DFT results

We ran r²SCAN on CuAu6Sn [No. 12] and found that its electrons per atom (filled shells, Sn 5p) is 2.9 and its band centre from the Fermi level (filled shells, Sn 5p) is -4.15 eV.
When Y2Ir3Ge4 [No. 64] is calculated with r²SCAN, the electrons per atom (filled shells, Y 4d) is 2.2, the band centre from the Fermi level (filled shells, Y 4d) is -3.06 eV, the electrons per atom (filled shells, Ir 5d) is 8.0, the band centre from the Fermi level (filled shells, Ir 5d) is -3.18 eV, the electrons per atom (filled shells, Ge 4s) is 1.4 and the band centre from the Fermi level (filled shells, Ge 4s) is -9.37 eV.
When CuZnSe2 [No. 156] is calculated with r²SCAN, the electrons per atom (filled shells, Cu 3d) is 9.6, the band centre from the Fermi level (filled shells, Cu 3d) is -2.28 eV, the electrons per atom (filled shells, Zn 3d) is 10, the band centre from the Fermi level (filled shells, Zn 3d) is -6.52 eV, the electrons per atom (filled shells, Se 4p) is 5.0 and the band centre from the Fermi level (filled shells, Se 4p) is -2.74 eV.
When LiAgBaF6 [No. 149] is calculated with r²SCAN, the electrons per atom (filled shells, Ag 4d) is 8.9, the band centre from the valence band top (filled shells, Ag 4d) is -3.48 eV, the electrons per atom (filled shells, Ba 5p) is 5.9, the band centre from the valence band top (filled shells, Ba 5p) is -9.41 eV, the electrons per atom (filled shells, F 2p) is 5.7 and the band centre from the valence band top (filled shells, F 2p) is -2.27 eV.
When Ti2W [P21/m] is calculated with r²SCAN, the electrons per atom (filled shells, Ti 3d) is 2.9, the band centre from the Fermi level (filled shells, Ti 3d) is -1.26 eV, the electrons per atom (filled shells, W 5d) is 5.1 and the band centre from the Fermi level (filled shells, W 5d) is -2.06 eV.
When La3Au3Si2 [Cmcm] is calculated with r²SCAN, the electrons per atom (filled shells, Si 3p) is 3.1 and the band centre from the Fermi level (filled shells, Si 3p) is -2.42 eV.
We ran r²SCAN on La10US16 [No. 81] and found that its electrons per atom (filled shells, La 5d) is 1.7, its electrons per atom (filled shells, La 4f) is 0.2, its band centre from the Fermi level (filled shells, La 4f) is -3.58 eV, its electrons per atom (filled shells, U 6d) is 1.9, its electrons per atom (filled shells, U 5f) is 3.2 and its band centre from the Fermi level (filled shells, U 5f) is -0.98 eV.
We ran r²SCAN on NaBi(SeO4)2 [No. 12] and found that its electrons per atom (filled shells, Bi 6s) is 1.9, its band centre from the valence band top (filled shells, Bi 6s) is -7.95 eV, its electrons per atom (filled shells, Bi 6p) is 1.2, its band centre from the valence band top (filled shells, Bi 6p) is -4.40 eV, its electrons per atom (filled shells, Se 4p) is 1.4 and its band centre from the valence band top (filled shells, Se 4p) is -5.53 eV.